{"formula": "the gas-phase reaction HfEtCl3 → HfEtCl2 + Cl", "xc": "a collision-limit estimate on PBE0-D3(BJ)", "remark": "not checked against measurements", "log10(k∞,max/s⁻¹) at 200 °C": -40.1, "log10(k∞,max/s⁻¹) at 300 °C": -30.1, "log10(k∞,max/s⁻¹) at 400 °C": -23.1}
{"formula": "cleavage of fluorine from surface-bound SiHF, with SiH and F both staying adsorbed, on TaSi₂(101̄2) terminated by silicon", "xc": "rev-vdW-DF2", "remark": "the surface itself rearranges", "length of the breaking F-Si bond in the transition state [angstrom]": 2.19, "ν‡ (magnitude of the imaginary frequency, fixed slab) [cm⁻¹]": 133, "q_ads(TS), net Bader charge [e]": -0.64, "ZPVE correction to the forward barrier height [eV]": -0.03}
{"formula": "charge-compensated Be-doped tetragonal HfO₂ (P42/nmc) with Be on 3.12% of cation sites and vacancies on 1.56% of O sites", "case": "clamped to the polar phase's (111) plane at +2% biaxial strain, in its own lowest orientation, one quasi-random Hf31BeO63 cell", "xc": "r²SCAN+rVV10", "remark": "the tetragonal cell is distorted, and is tetragonal only on average", "cell volume per cation [Å³]": 33.38, "(σxx + σyy)/2 with z along the plane normal, tensile positive [GPa]": 2.9}
{"formula": "monoclinic HfO2", "sg": "P21/c", "case": "interstitial N next to interstitial N, charge +1, spin 1/2, about C1 symmetry, nucleus: O with 1 N at 1.44 Å and 3 Hf at 2.13 to 2.33 Å, 2.17 Å from the atom with the most spin", "xc": "HSE06", "remark": "this charge is never the stable one", "p-orbital spin population in the atom's PAW sphere [electrons]": 0.080}
{"formula": "the reaction CH3CH2CH2CH3* → CH3CH2CH2CH2* + H* on Ni/Si-terminated NiSi(010) (axes b < a < c)", "xc": "harmonic transition-state theory on optB88-vdW//rev-vdW-DF2", "remark": "the same calculation in rev-vdW-DF2 missed its lab check on barriers", "200 °C forward rate constant, log10(k/s⁻¹)": -1.1, "300 °C forward rate constant, log10(k/s⁻¹)": 1.1, "400 °C forward rate constant, log10(k/s⁻¹)": 2.6, "base-10 logarithm of the per-site reverse rate constant in s⁻¹ at 300 °C and unit coverages": -2.8, "log10 of the probability of reaction per surface impingement from the gas at 300 °C": -10.3}
{"formula": "CO₂/RhSi(011) (MnP-type, Si-terminated, axes b < a < c)", "xc": "rev-vdW-DF2", "remark": "this method missed its lab check on binding energies", "free energy of adsorption with harmonic vibrational contributions at 200 °C and 10 Pa [eV]": 0.40, "free energy of adsorption with harmonic vibrational contributions at 300 °C and 10 Pa [eV]": 0.64, "free energy of adsorption with harmonic vibrational contributions at 400 °C and 10 Pa [eV]": 0.88}
{"formula": "elementary step CHNH₂* + * → CHNH* + H* on C54-TiSi₂(111) with Si termination", "xc": "optB88-vdW//rev-vdW-DF2", "remark": "the same calculation in rev-vdW-DF2 missed its lab check", "barrier height from the adsorbed reactant to the transition state [eV]": 1.04}
{"formula": "2×1-reconstructed clean Ge(001) surface at −3.0% biaxial in-plane strain", "case": "neutral C atom on Ge's site, 1.20 nm² cell", "xc": "RPBE//r²SCAN+rVV10", "remark": "r2SCAN+rVV10 missed its lab check", "ΔE_seg (L9 → L1, surface layer), <0 favourable [eV]": -0.02, "E(layer 3, between dimer rows) − E(layer 9) [eV]": 0.14, "segregation energy from the ninth to the third atomic layer (under a dimer row), negative if favourable [eV]": -0.62, "ΔE(9→4) between dimer rows, negative when favorable [eV]": 0.14, "segregation energy from the ninth to the fourth atomic layer (under a dimer row), negative if favourable [eV]": -0.44, "energy change on moving the atom from the ninth to the sixth layer [eV]": -0.09}
{"formula": "RuAl(110) (clean surface)", "case": "surface Ru atom (bonded to 6 Al and 4 Ru, and to Cl of the adsorbate; 0.1 Å above the adsorbate-free surface's top heavy atom; one of 5 alike) beside reacted TiCl4 (split into Cl3Ti (on Al and Ru) and Cl (on Al and Ru)), coverage 1.00 per nm²", "xc": "r²SCAN on r²SCAN+rVV10 geometries", "remark": "other products may be lower", "ground-state QTAIM charge of Ru [e]": -1.44, "Bader charge on core-ionised Ru, counting the hole's positive charge [e]": -1.33, "spread of initial-state Ru 3d5/2 binding-energy shifts over like sites (maximum minus minimum) [eV]": 0.14}
{"formula": "gas-phase reaction In(hfac) → In + hfac", "case": "hfac: hexafluoroacetylacetonato", "xc": "a collision-limit estimate on CCSD(T)//PBE0-D3(BJ)", "remark": "not checked against measurements; spin-orbit coupling is treated only roughly", "log10(k∞,max/s⁻¹) at 200 °C": -27.9, "log10(k∞,max/s⁻¹) at 300 °C": -20.0, "log10(k∞,max/s⁻¹) at 400 °C": -14.5}
{"formula": "pseudomorphic Pb film on monolayer MoS₂", "xc": "PBEsol", "remark": "the same calculation in r2SCAN+rVV10 missed its lab check on wetting", "energy per atom to add ML 1, referenced to strain-free bulk metal (negative if wetting) [eV]": 0.56, "energy per atom to add ML 2, referenced to strain-free bulk metal [eV]": 0.13, "energy per atom to add ML 3, referenced to strain-free bulk metal [eV]": 0.22, "γ(1 ML/substrate) − γ(bare substrate), with μ_metal = E_bulk [J/m^2]": 1.04}
{"formula": "Si(111), with one H on each top Si atom, after replacing 5.2 H per nm² by I", "case": "reaction H(surface) + 1/2 I2(g) → I(surface) + 1/2 H2(g), 1.15 nm² cell", "xc": "r²SCAN+rVV10", "remark": "this method missed its lab check on metals", "mean reaction energy between zero coverage and this coverage [eV]": -0.90}
{"formula": "oxygen vacancy in amorphous indium–gallium–zinc oxide (In:Ga:Zn atomic ratio 1:4:1)", "xc": "HSE06 (relaxed in HSE06)", "remark": "a learned potential made the glass; not checked against measurements", "standard deviation over sites of the lowest single-hop vacancy migration barrier, charge +2 [eV]": 0.31}
{"formula": "polar orthorhombic (Pca21) ZrO2 with Ba on 3.12% of the cation sites and compensating vacancies on 1.56% of the O sites", "case": "(001) film at -3% biaxial strain, one quasi-random Zr31BaO63 cell, single domain, axis 1 the long one and 3 along the polarization as counted from fluorite", "xc": "PBEsol", "remark": "not checked against measurements; functionals disagree widely", "substrate-clamped piezoelectric constant d33,f in the out-of-plane direction [pm/V]": -1.78}
{"formula": "conversion of surface-bound RuF₅ and AlH₂ into surface-bound RuF₄ and AlH₂F on Ru(0001)", "xc": "rev-vdW-DF2", "remark": "further bonds break past the saddle", "length of the breaking Ru-F bond in the transition state [angstrom]": 2.02, "d(F–Al) at the transition state for the incipient bond [angstrom]": 2.47, "ν‡ (magnitude of the imaginary frequency, fixed slab) [cm⁻¹]": 65, "q_ads(TS), net Bader charge [e]": -0.76, "ZPVE correction to the forward barrier height [eV]": -0.02}
{"formula": "C_Se in free-standing monolayer 1T-PtSe₂", "xc": "rev-vdW-DF2", "remark": "depends on the cell's size; not checked against measurements", "formation energy when neutral (from graphite and solid Se) [eV]": 3.59}
{"formula": "amorphous InGaZnO4 of low density (4.75 g/cm³)", "case": "Ga atom (bonded to 4 O; 3.82 Å from the defect) at interstitial H (charge +1; as a hydroxyl; nearest metals Zn at 2.3 Å, Zn at 2.4 Å, In at 2.6 Å, Zn at 2.7 Å and Ga at 2.9 Å)", "xc": "HSE06 on r²SCAN geometries", "remark": "such values missed their lab check; a learned potential made the glass", "⁷¹Ga quadrupolar coupling constant C_Q [MHz]": 18.5}
{"formula": "anatase TiO₂ with 1 Ti replaced by Sn in a supercell of 16 formula units", "case": "stress-free, space group P-4m2, the ideal anatase cell's axes a ≤ b, single domain at 0 K and fixed strain", "xc": "r²SCAN+rVV10 with PBEsol's Born charges and ε∞", "remark": "this method missed its lab check", "secant permittivity along b between ±1 MV/cm": 55.7, "induced polarisation along the b axis at 1 MV/cm [μC/cm²]": 4.84, "stored energy density at 1 MV/cm along the b axis [J/cm³]": 2.43}
{"formula": "amorphous Al₂O₃ film on amorphous SiO₂", "case": "Al atom (bonded to 4 O at 1.70 to 1.80 Å; 2.3 Å from the defect's centre; at the interface) at interstitial H (charge +1; 1.5 Å into the amorphous SiO2 from the interface) in a stack", "xc": "PBEsol ΔSCF on HSE06 geometries", "remark": "atoms' shifts narrowly missed their lab check; one small model of the interface; includes a wider rearrangement of the stack; the frozen core made Al's shifts 12% off in test molecules", "final-state contribution to the Al 2p core-level shift relative to the same atom without the defect [eV]": 0.06}
{"formula": "zinc-blende ZnS(110) with 1 ML of H₂S (one per surface Zn), one-third dissociated into SH and H", "case": "band of the S-H stretch of SH2 bonded to Zn (mixed with the S-H stretch of SH bonded to Zn; the highest in wavenumber of 6 such; one mode per cell), 1.2 nm² cell", "xc": "PBEsol", "remark": "not checked against measurements", "out-of-plane IR intensity per cell [km/mol]": 0.0}
{"formula": "aqueous conversion of [Zn(C2H3N3)(H2O)5]²⁺ (octahedral, singlet, ligand bound by 1 ring N, protonated at ring N) to [Zn(C2H3N3)(H2O)4]²⁺ (trigonal bipyramidal, singlet, ligand bound by 1 ring N, protonated at ring N)", "case": "balanced by liquid water; ligand, in any protonation state: 1,2,3-triazole", "xc": "r²SCAN-D4/SMD//B3LYP-D4 with no outer waters", "remark": "not checked against measurements", "Gibbs energy change under standard-state conditions at 25 °C [kJ mol⁻¹]": 11.9}
{"formula": "quartz (SiO₂)", "sg": "P3₂21", "case": "B_Si-C_Si complex, charge 0, spin 1/2, about C1 symmetry, nucleus: B with 3 O at 1.36 to 1.37 Å, part of the defect, 3.97 Å from the atom with the most spin", "xc": "r²SCAN on HSE06 geometries", "remark": "in a test radical the isotropic part was over 25% off the all-electron value", "a_iso(¹¹B) [MHz]": 0.01, "dipolar hyperfine coupling T of ¹¹B (A∥ = a_iso + 2T) [MHz]": 0.36}
{"formula": "Ti₂CN", "sg": "I4₁/amd", "case": "one H atom captured by the C monovacancy, H next to 6 Ti, one N atom moved from its own site to a site of C", "xc": "r²SCAN+rVV10 on rescaled r²SCAN geometries", "remark": "not checked against measurements; the lone vacancy reconstructs, with one N atom moved from its own site to a site of C", "binding energy of interstitial hydrogen to the vacancy excluding ZPE (positive for attraction) [eV]": 2.20, "trapping energy of interstitial hydrogen at the vacancy (positive if trapping is favourable, including r2SCAN zero-point energy) [eV]": 2.36}
{"formula": "Mg", "sg": "P63/mmc", "xc": "r²SCAN+rVV10", "cohesive energy [eV per atom]": 1.82, "experiment": "Mg (A3 (hcp), P63/mmc): cohesive energy 146.4 kJ/mol (enthalpy of sublimation at 298 K)"}
{"formula": "gas-phase ion-pair formation e⁻ + TiCp(NH2)2 → Ti(NH2)2⁺ + Cp⁻ + e⁻", "xc": "B2GP-PLYP-D3(BJ)//ωB97X-D3(BJ)", "remark": "not checked against measurements", "thermochemical onset at 0 K [eV]": 8.85}
{"formula": "gaseous PS2", "case": "name: phosphorus disulfide", "xc": "binary-encounter-Bethe (BEB) theory on Hartree-Fock orbitals with an ωB97M-V threshold", "remark": "not checked against measurements; its ionization threshold is unsure", "total cross section for ionization by electron impact at 70 eV [Å²]": 10.2, "total cross section for ionization by electron impact at 100 eV [Å²]": 9.44, "total cross section for ionization by electron impact at 200 eV [Å²]": 7.00, "total cross section for ionization by electron impact at 500 eV [Å²]": 3.89, "total cross section for ionization by electron impact at 1000 eV [Å²]": 2.30}
{"formula": "amorphous In-Ga-Zn-O (In:Ga:Zn = 1:3:2)", "case": "O atom (bonded to 2 Ga and 1 Zn; 3.92 Å from the defect) at interstitial H (charge +1; as a hydroxyl; nearest metals Ga at 2.4 Å, In at 2.7 Å, In at 2.7 Å, Ga at 3.0 Å and Zn at 3.3 Å)", "xc": "r2SCAN", "remark": "such values missed their lab check; a learned potential made the glass", "C_Q(¹⁷O) [MHz]": 5.74, "electric-field-gradient (EFG) asymmetry η": 0.29}
{"formula": "electron-induced heterolytic cleavage MgCl(SH) → Mg(SH)⁺ + Cl⁻ in the gas phase", "xc": "ωB97M-V//ωB97X-D3(BJ)", "remark": "not checked against measurements", "thermochemical onset at 0 K [eV]": 8.43}
{"formula": "the reaction SiHI* → SiI* + H* on Cu(111)", "xc": "harmonic transition-state theory on r²SCAN+rVV10//rev-vdW-DF2", "remark": "the same calculation in rev-vdW-DF2 missed its lab check on barriers", "200 °C forward rate constant, log10(k/s⁻¹)": 8.9, "300 °C forward rate constant, log10(k/s⁻¹)": 9.6, "400 °C forward rate constant, log10(k/s⁻¹)": 10.0, "base-10 logarithm of the per-site reverse rate constant in s⁻¹ at 300 °C and unit coverages": 10.1}
{"formula": "MoO2Cl2 adsorbed on bare In0.5Ga0.5As(110)", "case": "coverage 0.69 per nm², intact", "xc": "rev-vdW-DF2//r²SCAN+rVV10", "remark": "the same calculation in r2SCAN+rVV10 missed its lab check; the alloy is an ordered stand-in", "adsorption energy, negative when adsorption is favourable [eV]": -1.29}
{"formula": "a-Si₃N₄ with 4.3 NH₂/nm² and 4.3 NH/nm²", "case": "(2,4-dimethylpentadienyl)(ethylcyclopentadienyl)ruthenium adsorbed on a full inhibitor layer of acetylacetone (enol) (bound by Hacac + NH2* → C5H7O2* + NH3; 3.4 per nm²), 1.16 nm² cell, gas at 10 Pa", "xc": "transition-state theory on HSE06-D3(BJ)//r²SCAN+rVV10", "remark": "not checked against measurements; one patch of a glass that a learned potential made; the slab has a lower form; with estimated vibrations", "base-10 logarithm of the equilibrium fractional coverage of the intact adsorbate at 250 °C, without reactions": -8.6}
{"formula": "an isolated pair of neutral S and Mo atoms", "case": "lowest electronic state found, head-on collision, by centre-of-mass energy", "xc": "scalar-relativistic r²SCAN", "remark": "not checked against measurements", "r_min(E = 1 eV) [angstrom]": 1.670, "r_min(E = 3 eV) [angstrom]": 1.611, "r_min(E = 10 eV) [angstrom]": 1.472, "r_min(E = 30 eV) [angstrom]": 1.279, "r_min(E = 100 eV) [angstrom]": 1.021, "r_min(E = 300 eV) [angstrom]": 0.784}